{"compound": "CsCl-type CaHg", "space_group": "Pm-3m, #221", "method": "r²SCAN", "phonon energy below which half of the resistivity at 77 K lies [meV]": 5.9}
{"compound": "tetragonal HfTe₄", "space_group": "P4/mcc, #124", "method": "r²SCAN", "phonon energy below which half of the resistivity at 77 K lies [meV]": 7.7}
{"compound": "trigonal YAl₂Ge₂", "space_group": "P-3m1, #164", "method": "r²SCAN", "phonon energy below which half of the resistivity at 77 K lies [meV]": 13}
{"compound": "hexagonal Zr₆PtSb₂", "space_group": "P-62m, #189", "method": "r²SCAN", "phonon energy below which half of the resistivity at 77 K lies [meV]": 13}
{"compound": "spinel NiCo₂S₄", "method": "r²SCAN", "phonon energy below which half of the resistivity at 77 K lies [meV]": 18}
{"compound": "WMo", "space_group": "Cmmm", "method": "r²SCAN", "phonon energy below which half of the resistivity at 77 K lies [meV]": 20}
{"compound": "hexagonal DyPtAs", "space_group": "P6₃/mmc, #194", "method": "r²SCAN", "phonon energy below which half of the resistivity at 77 K lies [meV]": 8.5}
{"compound": "Sm3Ga", "space_group": "Pm-3m", "method": "r²SCAN", "phonon energy below which half of the resistivity at 77 K lies [meV]": 6.7}
{"compound": "SrRu2B2", "space_group": "I4/mmm", "method": "r²SCAN", "phonon energy below which half of the resistivity at 77 K lies [meV]": 12}
{"compound": "tetragonal Ti₂Ag", "space_group": "I4/mmm, #139", "method": "r²SCAN", "phonon energy below which half of the resistivity at 77 K lies [meV]": 11}
{"compound": "tetragonal LaSbTe", "space_group": "P4/nmm, #129", "method": "PBEsol+SOC", "phonon energy below which half of the resistivity at 77 K lies [meV]": 10}
{"compound": "tetragonal VWMo₆", "space_group": "P4/mmm, #123", "method": "r²SCAN", "phonon energy below which half of the resistivity at 77 K lies [meV]": 23}
{"compound": "Ti3Mn2Pt", "space_group": "P4/mmm", "method": "r²SCAN", "phonon energy below which half of the resistivity at 77 K lies [meV]": 12}
{"compound": "tetragonal PrCu₄Al₈", "space_group": "I4/mmm, #139", "method": "r²SCAN", "phonon energy below which half of the resistivity at 77 K lies [meV]": 16}
{"compound": "cubic LaB₆", "space_group": "Pm-3m, #221", "method": "r²SCAN", "phonon energy below which half of the resistivity at 77 K lies [meV]": 13}
{"compound": "tetragonal SrCu₂Si₂", "space_group": "I4/mmm, #139", "method": "r²SCAN", "phonon energy below which half of the resistivity at 77 K lies [meV]": 12}
{"compound": "orthorhombic Sc₅As₄S", "space_group": "Immm, #71", "method": "r²SCAN", "phonon energy below which half of the resistivity at 77 K lies [meV]": 22}
{"compound": "tetragonal Pt₂Si", "space_group": "I4/mmm, #139", "method": "r²SCAN", "phonon energy below which half of the resistivity at 77 K lies [meV]": 9.3}
{"compound": "orthorhombic YNiSi₃", "space_group": "Cmmm, #65", "method": "r²SCAN", "phonon energy below which half of the resistivity at 77 K lies [meV]": 15}
{"compound": "cubic ordered Hf₀.₂₅Zr₀.₇₅C", "space_group": "Pm-3m, #221", "method": "PBEsol+SOC", "phonon energy below which half of the resistivity at 77 K lies [meV]": 20}
{"compound": "Sc5GeS5", "space_group": "C2/m", "method": "r²SCAN", "phonon energy below which half of the resistivity at 77 K lies [meV]": 21}
{"compound": "tetragonal Ag₃BiSe₄", "space_group": "I-42m, #121", "method": "r²SCAN", "phonon energy below which half of the resistivity at 77 K lies [meV]": 4.2}
{"compound": "δ-YH₂", "method": "r²SCAN", "phonon energy below which half of the resistivity at 77 K lies [meV]": 20}
{"compound": "Hf3In", "space_group": "Pm-3m", "method": "PBEsol+SOC", "phonon energy below which half of the resistivity at 77 K lies [meV]": 12}